- IrZnIn$_2$ (0001) (space group P6$_3$/mmc), 8.6 Å film: PBEsol surface energy 1.01 J/m2